Simulation summary

1. Ga2SnAs2 (Imm2): r2SCAN mean atomic volume 25.1 Å³ per atom
2. LiNbO3-type ZnSnO3 (R3c): HSE06 calculated direct band gap 3.20 eV; vs measured: band gap 3.4 eV
3. BaAu2S2O8 (Ccce, No. 68): r²SCAN+rVV10 total magnetic moment per atom 0.00 μB per atom
4. Ag2CdTeI2 (Pmn21): r²SCAN+rVV10 total magnetic moment per atom 0.00 μB per atom